DFT results

Formula	Symmetry	System	Theory	Result
tetragonal Cs2CdPbBr6	P4/mmm	-	DFT-PBEsol	energy of mixing from CsPbBr3 and CsCdBr3 in the Pm-3m structure 1.909 meV/atom
monoclinic Sr3Ca2O5	C2/m	Sc_Sr defect (site 2 of 2), on 1 of 9 sublattice sites	PET-OMAD-S (machine-learned potential)	substitution energy -0.88 eV
hexagonal BaPtSb	P-6m2	(11-20)-oriented surface, 9.2 Å thick layer	PET-MAD-S 1.6 (machine-learned potential)	surface energy 0.77 J/m2
breithauptite (NiSb)	P63/mmc	-	DFT (LDA)	density of states within about 0.2 eV of the Fermi level 0.523 states/eV per atom; mean Fermi velocity 5.876 10⁵ m/s